DFT results

With PET-OMAD-S (machine-learned potential), we obtain for orthorhombic Y2CuGe6 (space group Amm2, orthorhombic) a volume per atom of 18.9 A^3/atom. With r2SCAN+rVV10, we obtain for hexagonal La2Cu3Si(10-10) (space group P63/mmc, hexagonal) (14.3 Å thick layer) a work function of 2.61 eV. Calculations on FePt4Pd4 (space group I4/mmm) with DFT-r2SCAN yield an enthalpy of formation of -0.15 eV per atom. Calculations on orthorhombic LaFe2PN (space group Cmcm, orthorhombic) with r2SCAN+rVV10 yield an enthalpy of formation of -0.73 eV per atom. With DFT-r2SCAN, we obtain for a neutral vacant N site (site 3 of 8) in monoclinic ordered In0.75Ga0.125Al0.125N (space group Cm, monoclinic) (simulation box of 32 atoms) an average outward breathing displacement of the defect's nearest neighbours of 0.050 angstrom and a maximum host-atom displacement of 0.233 angstrom. With CAM-B3LYP, we obtain for substitutional Hf on the In site in tetragonal ZnInAlTe4 (space group I-4, tetragonal) (substituted fraction x = 1/5) a total spin moment ms of the cell of 1 μ_B and a maximum spin magnetic moment on a single atom of 0.623 μ_B. With DFT-r2SCAN, we obtain for the (110) surface of Mn2Fe3Co2 (space group C2/m) (11.4 Å film) an electronic density of states near the Fermi level (within about 0.2 eV) of 0.654 states/eV per atom, a spin polarization P close to the Fermi level of -53.44 % and a maximum spin magnetic moment on a single atom of 3.921 μ_B. Calculations on substitutional Cu on the Ni site (site 1 of 2) in delta-dinickel silicide (substituted fraction x = 1/16) with MACE-MPA-0 (machine-learned potential) yield a substitutional energy of 0.77 eV. Calculations on Sr2BiF2 (space group I4/mmm) with OFR2 yield an electronic density of states near the Fermi level (within about 0.4 eV) of 0.163 states/eV per atom. Calculations on substitutional Co on the Sn site in kesterite-type CZTS (substituted fraction x = 1/5) with DFT-PBEsol yield a total spin moment ms of the cell of 1 μ_B and a maximum spin magnetic moment on a single atom of 1.122 μ_B. With DFT-HSE06, we obtain for tetragonal LaPd7As2(100) (space group I4/mmm, tetragonal) (4.1 Å thick layer) (remark: doubtful: it includes the strain energy of another functional's geometry) an E_surf of 1.07 J m⁻². With TM, we obtain for a (10-10) film of Zr8NO2 (about 12 Å thick (on the ordered crystal's own axes), with Se for the outermost O) a work function of 3.44 eV. With r2SCAN+SOC, we obtain for substitutional Mo on the Hf site in tetragonal HfTe (space group P4/nmm, tetragonal) (substituted fraction x = 1/16) (remark: doubtful: it includes the strain energy of another functional's geometry) a substitutional energy of 1.85 eV. Calculations on tetragonal HfGaAl2 (space group I4/mmm, tetragonal) with DFT-r2SCAN yield a lattice parameter a of 3.886 angstrom and a cell parameter along the c axis of 9.005 angstrom. Calculations on Ni substituting for Zn (site 2 of 2) in MgZn4O5 (space group Immm) (1 in 20) with DFT-HSE06 yield a lattice parameter a of 3.012 angstrom, a b-axis lattice constant of 4.256 angstrom, a cell parameter along the c axis of 15.04 angstrom, an average of the 6 shortest interatomic distances from the doping site of 2.115 angstrom and a relative change in volume per atom of -0.270 %. Calculations on a (010) film of Ag5Sn (about 9 Å thick ({110} on the underlying cubic axes), with Au for the outermost Ag) with DFT-PBEsol yield an electronic density of states near the Fermi level (within about 0.2 eV) of 0.271 states/eV per atom.